DFT results

r²SCAN+rVV10//rev-vdW-DF2 run on CH3CH(CH3)NCHCNC(CH3)CH3 on the (111) surface of nickel (remark: the same calculation in rev-vdW-DF2 missed its lab check) finished: formation energy taking CH4(g), NH3(g) and H2(g) as reference states = 7.09 eV
RPBE at r²SCAN's lattice run on InGaZnO4 (space group #10), pair made of O-site N and Ga-site Si, Ga and Zn ordered in rows, charge 0, C1 symmetry, local vibrational mode: the 3rd highest of 4, mainly a stretch of O-Si (remark: its lab check passed, but had no case like this) finished: vibrational frequency in the harmonic approximation = 789 cm^-1
transition-state theory on ωB97M(2)//PBE0-D3(BJ) with Lindemann falloff run on gas-phase reaction CH3NHCH2CH2N(CH3)CH3 → CH3N(CH3)CHCH2 + CH3NH2 (remark: the same calculation in ωB97M-V missed its lab check on main-group rates) finished: log10 of the first-order rate constant in s⁻¹ at 300 °C under 100 Pa of N2 = -11.6
r2SCAN run on one N atom replacing one O atom in amorphous In-Ga-Zn oxide (In:Ga:Zn atomic ratio 1:3:2), q = -1, nitride configuration, d(N–Ga) = 1.86 Å, d(N–Zn) = 1.89, 1.93, 1.94 Å (remark: a learned potential made the glass) finished: harmonic wavenumber of the highest localised defect vibration (host immobilised) = 742 cm^-1, Bader charge q_Bader of that N = -1.56 e
RPBE-D3//r²SCAN+rVV10 run on H2/Si(100)-(2×1)-F (one F bonded to each dimer atom), 0.85 intact molecules per nm² (remark: not checked against measurements) finished: adsorption energy, negative when adsorption is favourable = -0.07 eV
DD-RSH-CAM run on zinc-blende ZnSe, Zn-site P finished: shortest P–Se separation, defect charge +3 = 2.24 Å, off-center distance of the P dopant, charge state +3 = 0.01 Å, shortest P–Se separation, defect charge +2 = 2.31 Å, off-center distance of the P dopant, charge state +2 = 0.07 Å, shortest P–Se separation, defect charge +1 = 2.37 Å, off-center distance of the P dopant, charge state +1 = 0.19 Å
RPBE on rescaled r²SCAN geometries run on Ru (space group #194), H–vacancy complex, exposed to H2 gas at 1 bar, equilibrium vacancy population, compound formation suppressed (remark: not checked against measurements) finished: base-10 logarithm of the solid solubility of hydrogen at 100 °C in atoms per matrix atom = -38.1, base-10 logarithm of the solid solubility of hydrogen at 400 °C in atoms per matrix atom = -22.5, base-10 logarithm of the solid solubility of hydrogen at 800 °C in atoms per matrix atom = -15.2
harmonic transition-state theory on rev-vdW-DF2 run on reaction Si2* → 2 Si* on Si-terminated CoSi2(111) (remark: this method missed its lab check on barriers) finished: log10 k_fwd (s⁻¹) at 200 °C = 10.4, log10 k_fwd (s⁻¹) at 300 °C = 10.9, log10 k_fwd (s⁻¹) at 400 °C = 11.1, log10 of the reverse reaction rate per site in s⁻¹ at unit coverages and 300 °C = 7.0
rev-vdW-DF2 run on solid Hf(C13H14Si)(NMe2)2 (C13H14Si has SMILES c1c[cH-]c([Si]2(c3cc[cH-]c3)CCC2)c1), molecular crystal, space group P-1, 2 formula units per primitive cell, hypothetical packing copied from the Zr analogue finished: dens. = 1.837 g/cm³
HSE06 run on H interstitial in 1:1:2 (In:Ga:Zn) amorphous In-Ga-Zn oxide, electron chemical potential at the CBM, ½H2 as the reservoir (remark: a learned potential made the glass; not checked against measurements) finished: standard deviation of the formation energy over sites, charge state +1 = 0.22 eV, standard deviation of the formation energy over sites in charge state -1 (only hydride configurations counted for charge -1) = 0.28 eV
HSE06 run on cubic Laves phase Al2La (remark: not checked against measurements) finished: AFS (sum of spin-up and spin-down) = 19.1 Å⁻², average Fermi velocity = 4.94 ×10⁵ m/s, density of states at the Fermi level = 0.661 states/(eV atom)
harmonic transition-state theory on optB88-vdW//rev-vdW-DF2 run on WHOCl3* + H* -> WOCl3* + H2* on W (110) (remark: the same calculation in rev-vdW-DF2 missed its lab check on barriers; the barrier may be far too high, as the path may not begin at the reactant's lowest pose; only an estimate, as no saddle converged) finished: log₁₀(k1/s⁻¹), forward step, per site with θ = 1 for each adsorbed reactant, T = 200 °C = 4.6, log₁₀(k1/s⁻¹), forward step, per site with θ = 1 for each adsorbed reactant, T = 300 °C = 6.2, log₁₀(k1/s⁻¹), forward step, per site with θ = 1 for each adsorbed reactant, T = 400 °C = 7.3, log10 of the reverse reaction rate per site in s⁻¹ at unit coverages and 300 °C = 7.7